DFT results

DFT (r2SCAN) gives a (3-1-21)-oriented Be2GeO4 surface (R-3) a surface energy γ of 1.54 J m⁻².
DFT (r2SCAN) predicts that the scandium tungsten carbide ScW2C3 (P63/mmc) has a shear modulus of 163 GPa and a modulus of elasticity of 416 GPa.
DFT (r2SCAN) gives the titanium iron antimonide Ti4Fe5Sb4 (P-43m) (remark: the magnetic order is undecided) a magnetization M of 0.40 Bohr magnetons per atom.
anisotropic Eliashberg theory in r2SCAN gives Ti2Cu2Be15 (R-3m) an anisotropic Eliashberg Tc (r2SCAN) of 0.0 K.
hybrid DFT (HSE06) gives Li3InBi2 (I-42d) (remark: without spin-orbit coupling) a computed energy gap of 0.51 eV.
hybrid DFT (HSE06) gives ordered InAs0.5P0.5 (Pna21) a magnetization M of 0.00 Bohr magnetons per atom.
DFT (r2SCAN) gives AlC2P (P-4m2) a r2SCAN electronic dielectric constant of 6.81.
DFT (r2SCAN) predicts that NaTh2Si6N11 (P4bm) has an E_form of -1.38 eV/atom.
Boltzmann equation in the hybrid HSE06 predicts that the copper palladium oxide CuPd3O4 (Pmna) (temperature: 300) (remark: without scattering by spins) has a Tr(κph)/3 at 300 K at the HSE06 level of 73.1 W m-1 K-1, a κL along the lowest-κ direction at 300 K (HSE06, BTE) of 67.18 W m-1 K-1 and a HSE06 Boltzmann-transport lattice thermal conductivity anisotropy (highest/lowest direction) at 300 K of 1.14.
DFT (r2SCAN) gives SrMg2(PO4)2 (P-3) a cell volume per atom of 14.3 Å3/atom.
DFT (r2SCAN) predicts that the vanadium cobalt boride VCoB3 (Cmcm) has a largest site-resolved magnetic moment of 1.17 Bohr magnetons, a saturation magnetic polarisation Js of 0.00 T, a spin polarization ratio at the Fermi energy (absolute value) of 0.00 % and a min(E_non-FM) − EFM of -57 meV per magnetic atom.
r2SCAN+rVV10 predicts that the strontium cadmium arsenide SrCd2As2 (P-3m1) has a shear modulus of 33 GPa and a modulus of elasticity of 82 GPa.
DFT (r2SCAN) predicts that the thorium osmium antimonide ThOs4Sb12 (Im-3) (temperature: 300) has a c-axis κ_lat at 300 K from first-principles Boltzmann transport (r²SCAN) of 0.87 W m-1 K-1.
DFT (PBEsol) predicts that MgSi11C11 (P3m1) has a magnetization M of 0.00 Bohr magnetons per atom.
HSE06+D3 predicts that (Se4)(SO3F)2 (C2/m) has a computed energy gap of 1.61 eV.
phonons alone in r2SCAN, at 300 K predicts that In4As3Se (I-42m) has an electron MFP at 300 K (r²SCAN, incl. SOC correction if any) of 8.8 nm and a resistivity due to phonon scattering at 300 K, calculated with the r2SCAN functional and any correction for spin-orbit interaction of 35.08 μΩ-cm.